{"formula": "isolated neutral Pd–Ba atom pair", "case": "energies in the center-of-mass system, classical scattering by the repulsive branch of the lowest state identified", "xc": "scalar-relativistic MP2", "remark": "not checked against measurements; less sure, as one determinant describes the pair poorly", "MTCS at 1000 eV [Å²]": 2.03}
{"formula": "quartz (SiO2)", "sg": "P3221", "case": "magnesium dopant on a silicon site next to a fluorine dopant on an oxygen site (Mg_Si–F_O), defect charge of -1", "xc": "DFT (r2SCAN)", "remark": "such values missed their lab check", "oxygen 1s initial-state core-level shift (CLS) in binding energy with respect to the pristine crystal, for the one atom with the lower value among 2 inequivalent types 2.2 Å from the center of the defect [eV]": -3.06, "initial-state O 1s core-level binding energy shift relative to the pristine crystal for an atom 2.2 Å from the defect center (higher value of 2 inequivalent site types at that distance) [eV]": -2.99, "initial-state chemical shift of the oxygen 1s binding energy for one atom 2.3 Å from the centre of the defect, referenced to the perfect lattice [eV]": -3.04, "initial-state chemical shift of the silicon 2p binding energy for one atom 2.5 Å from the centre of the defect, referenced to the perfect lattice [eV]": 0.06, "initial-state chemical shift of the oxygen 1s binding energy for one atom 3.0 Å from the centre of the defect, referenced to the perfect lattice [eV]": -0.25, "initial-state chemical shift of the oxygen 1s binding energy for one atom 3.3 Å from the centre of the defect, referenced to the perfect lattice [eV]": -0.22}
{"formula": "an O vacancy near the interface of SiO2 on the polar faces of 4H-SiC", "case": "5.3 Å into the amorphous SiO2 from interface 2, the C face, (000-1), of 4H-SiC against SiO2, at a site bonded to 2 Si", "xc": "DFT (r2SCAN)", "remark": "one site in one model; one charge is only metastable; the same calculation in HSE06 missed its lab check", "+1/0 CTL referenced to the 4H-SiC VBM [eV]": -0.57}
{"formula": "TaC", "sg": "Fm-3m", "case": "randomly placed O atoms on C sites, c = 2.9/100 per lattice site, or 6% relative to C sites only", "xc": "DFT (PBEsol)", "smallest nearest-neighbour separation between oxygen atoms [Å]": 2.94, "shortest O–C distance [Å]": 3.04, "shortest O–Ta distance [Å]": 2.18, "smallest nearest-neighbour separation between carbon atoms [Å]": 3.08, "shortest C–Ta distance [Å]": 2.07, "smallest nearest-neighbour separation between tantalum atoms [Å]": 2.95}